Calculated properties

r²SCAN+rVV10 run on Si₂Ge≡Ge• centre near the SiO2/relaxed Si0.5Ge0.5(001) interface, 0.9 Å into the Si0.5Ge0.5 from interface 1, total charge 0, reaction: Ge• + H2S → Ge-SH + H (remark: one path at one site in one model; the released atom ends up bonded, not free; not checked against measurements) finished: energy change from the isolated neutral dangling bond and gaseous H2S to the initial state = -0.06 eV, final-state energy relative to the isolated neutral dangling bond and gas-phase H2S = 0.24 eV